Simulation summary

α-cristobalite SiO$_2$(101) with 4.9 single Si-OH groups per nm², reaction O-Mn(EtCp)* + H2S → O-Mn(SH)* + EtCpH (co-reactant's ligand exchange; following O-H* + Mn(EtCp)2 → O-Mn(EtCp)* + EtCpH; the grafted Mn is bonded to one O and one OH of the surface), slab model with a 1.63 nm² lateral cell | r²SCAN+rVV10 | transition-state interatomic distance of the H–C bond made in the reaction 1.50 Å | transition-state interatomic distance of the Mn–S bond made in the reaction 2.45 Å | R(S-H) in the transition-state geometry, bond broken 1.61 Å | TS bond length r(Mn–C), shortest of 5 bonds broken in the reaction 2.27 Å | TS bond length r(Mn–C), longest of 5 bonds broken in the reaction 3.18 Å | lower bound on ν$_{imag}$ at the transition state 747 cm⁻¹